Formula & System & Functional & Volume per cation [Å^3] \\
\hline
antipolar orthorhombic (Pbca) ZrO2 with Y on 12.5% of the cation sites and Ta on 12.5% of the cation sites & stress-free, one quasi-random Zr24Y4Ta4O64 cell & r2SCAN+rVV10 & 33.84 \\